First-principles data

DD-r2SCAN predicts that the point defect Se_O in monoclinic hafnium dioxide (space group P2_1/c) (on O bonded to 4 Hf at 2.20 Å on average, magnetization 0 μB per cell at charge +6 and 1 μB per cell at charge +5, not the lowest-energy form at charge +6) (remark: it has rearranged away from the named sites; a lower electronic state was found; one charge is never the lowest (negative U); an unsure charge correction; other motions may carry the capture; the carrier changes its orbital on the way; one vibration describes it poorly; such barriers missed their lab check, and real ones can be far lower) has a Marcus electron-capture barrier, q = +6 of 0.91 eV.

HISS gives the V_Si-Li_i complex in diamond cubic elemental silicon (net magnetization 3 μB (q = 0), 2 μB (q = -1)) (remark: the spin is unsure; such barriers missed their lab check, and real ones can be far lower) a Marcus electron-capture barrier, q = 0 of 0.11 eV and a hole capture barrier from Marcus theory (initial charge state -1) of 0.58 eV.